| crystal | symmetry | system | method | N-site substitutional solution enthalpy of Cl [eV] | ΔH_sol(Cl on N site) at saturation [eV] | relaxation volume of Cl on the N site [Å3] |
|---|---|---|---|---|---|---|
| MgTi5N6 | C2/m | dilute Cl solute | DFT (r2SCAN) | 1.11 | 4.35 | 12.2 |
| Hf₁₁N₁₂ | P1̄ | Cl in dilute solid solution | DFT (r2SCAN) | 1.57 | 4.12 | 5.4 |
| HfTaN₂ | Pbcm | Cl in dilute solid solution | DFT (r2SCAN) | 2.96 | 5.51 | 10.3 |